InNaRb$_2$I$_3$Cl (space group Pm) by HSE06 hybrid DFT => density 3.547 g/cm³, mean distance to the nearest neighbour 3.246 Å, lattice constant a 8.447 Å, lattice constant b 4.897 Å, lattice constant c 8.626 Å, β of the conventional cell 108.0 °
BaGeS$_2$ (space group Pm) by r2SCAN meta-GGA => density 4.301 g/cm³, mean distance to the nearest neighbour 2.543 Å, lattice constant a 4.453 Å, lattice constant b 4.165 Å, lattice constant c 5.952 Å, β of the conventional cell 106.6 °
Sb$_3$S$_2$ (space group R$\bar{3}$m) by r2SCAN meta-GGA => density 5.406 g/cm³, mean distance to the nearest neighbour 2.793 Å, lattice constant a 4.031 Å, lattice constant c 28.12 Å, mean distance from the S site to its 6 nearest neighbours 3.047 Å
Mg3Cu4S5Se2 (space group R3m) by r2SCAN meta-GGA => density 3.762 g/cm³, mean distance to the nearest neighbour 2.335 Å, lattice constant a 3.831 Å, lattice constant c 67.23 Å, mean distance from the Cu site to its 4 nearest neighbours 2.302 Å
chalcopyrite InLiTe$_2$ by HSE06 hybrid DFT => density 4.715 g/cm³, mean distance to the nearest neighbour 2.774 Å, lattice constant a 6.478 Å, lattice constant c 12.65 Å, mean distance from Li to its 4 nearest neighbours 2.765 Å [experimental value: density 4.87 g/cm³ (tetragonal), a = 6.419, c = 12.486 Å (tetragonal)]
AlTiB$_4$ (space group P6/mmm), 2 + 2 superlattice by r2SCAN meta-GGA => density 3.852 g/cm³, mean distance to the nearest neighbour 1.939 Å, lattice constant a 3.001 Å, lattice constant c 13.06 Å, mean distance from Ti to its 12 nearest neighbours 2.388 Å, mean distance from Al to its 12 nearest neighbours 2.373 Å
NaCa3Zn2 (space group P4mm) by DFT (PBEsol) => density 2.659 g/cm³, mean distance to the nearest neighbour 3.112 Å, lattice constant a 3.656 Å, lattice constant c 12.80 Å, mean distance from the Na site to its 13 nearest neighbours 3.548 Å
Mo$_7$Nb (space group P4/mmm) by r2SCAN meta-GGA => density 9.991 g/cm³, mean distance to the nearest neighbour 2.738 Å, lattice constant a 4.477 Å, lattice constant c 6.340 Å, mean distance from the Nb site to its 8 nearest neighbours 2.752 Å
PdTi$_5$ (space group Cmmm) by r2SCAN meta-GGA => density 5.813 g/cm³, mean distance to the nearest neighbour 2.731 Å, lattice constant a 4.419 Å, lattice constant b 13.84 Å, lattice constant c 3.229 Å, mean distance from the Ti site to its first shell of neighbours 2.947 Å
Al$_2$Sc$_6$NO (space group Fm$\bar{3}$m) by r2SCAN meta-GGA => density 3.478 g/cm³, mean distance to the nearest neighbour 2.364 Å, lattice constant a 8.774 Å, mean distance from the N site to its 6 nearest neighbours 2.175 Å
RuHfTe (space group F$\bar{4}$3m) by r2SCAN meta-GGA => density 11.05 g/cm³, mean distance to the nearest neighbour 2.709 Å, lattice constant a 6.255 Å, mean distance from the Hf site to its 4 nearest neighbours 2.709 Å
MgO (space group Fm$\bar{3}$m), +3.6% biaxial strain in the (110) plane by r2SCAN meta-GGA => density 3.420 g/cm³, mean distance to the nearest neighbour 2.123 Å, shortest distance from Mg to its first shell of neighbours 2.123 Å, longest distance from Mg to its first shell of neighbours 2.173 Å, strain normal to the (110) plane -1.197 % [experimental value: unstrained MgO (periclase, Fm-3m): density 3.58 g/cm³ (298 K)]
Zn$_2$CdBeS$_4$ (space group I$\bar{4}$2m) by HSE06 hybrid DFT => density 4.052 g/cm³, mean distance to the nearest neighbour 2.231 Å, lattice constant a 5.444 Å, lattice constant c 10.52 Å, mean distance from the Cd site to its 4 nearest neighbours 2.526 Å
CaInAlGe2 (space group P3m1) by r2SCAN meta-GGA => density 4.647 g/cm³, mean distance to the nearest neighbour 2.718 Å, lattice constant a 4.316 Å, lattice constant c 7.245 Å, mean distance from the Ca site to its 6 nearest neighbours 3.079 Å
MnSF (space group P3m1) by r2SCAN+rVV10 (remark: not the ground state) => density 3.659 g/cm³, mean distance to the nearest neighbour 2.216 Å, lattice constant a 3.302 Å, lattice constant c 5.094 Å, mean distance from the S site to its 3 nearest neighbours 2.357 Å
RhReZr$_2$ (space group P4/mmm) by r2SCAN meta-GGA => density 11.06 g/cm³, mean distance to the nearest neighbour 2.836 Å, lattice constant a 3.296 Å, lattice constant c 6.517 Å, mean distance from the Re site to its 8 nearest neighbours 2.828 Å
YRu2Cu2C (space group P4/mmm) by r2SCAN meta-GGA => density 8.261 g/cm³, mean distance to the nearest neighbour 2.215 Å, lattice constant a 4.064 Å, lattice constant c 5.234 Å, mean distance from the Cu site to its 5 nearest neighbours 2.466 Å
Be$_2$AsP$_7$ (space group P1) by DFT (PBEsol) => density 3.014 g/cm³, mean distance to the nearest neighbour 2.190 Å, lattice constant a 4.659 Å, lattice constant b 5.184 Å, lattice constant c 7.506 Å, mean distance from the Be site to its 6 nearest neighbours 2.547 Å
Zn$_2$GeO$_4$ (space group Imma) by HSE06 hybrid DFT => density 6.058 g/cm³, mean distance to the nearest neighbour 1.922 Å, lattice constant a 5.874 Å, lattice constant b 5.878 Å, lattice constant c 8.491 Å, mean distance from the Ge site to its 6 nearest neighbours 1.921 Å [experimental value: Zn2GeO4 (hexagonal, R-3): density 4.82 g/cm³]
PdO$_2$ (space group P$\bar{3}$m1) by HSE06+D3 => density 6.688 g/cm³, mean distance to the nearest neighbour 1.990 Å, lattice constant a 3.024 Å, lattice constant c 4.338 Å, mean distance from the Pd site to its 6 nearest neighbours 1.990 Å [experimental value: PdO2 (rutile, P42/mnm): density 7.44 g/cm³ (powder, pycnometric)]
Nb$_2$TiN$_3$ (space group P6$_3$/mmc) by r2SCAN meta-GGA => density 7.421 g/cm³, mean distance to the nearest neighbour 2.172 Å, lattice constant a 2.957 Å, lattice constant c 16.29 Å, mean distance from the Ti site to its 6 nearest neighbours 2.155 Å
AuSc$_3$ (space group Pm$\bar{3}$n) by r2SCAN meta-GGA => density 6.608 g/cm³, mean distance to the nearest neighbour 2.833 Å, lattice constant a 5.504 Å, mean distance from the Sc site to its 14 nearest neighbours 3.198 Å
AuPd (space group P-6m2) by DFT (PBEsol) (remark: doubtful) => density 15.94 g/cm³
W$_3$Ta$_2$Mo (space group P2/m) by r2SCAN meta-GGA => density 17.01 g/cm³, mean distance to the nearest neighbour 2.735 Å, lattice constant a 2.787 Å, lattice constant b 4.527 Å, lattice constant c 7.809 Å, β of the conventional cell 90.16 °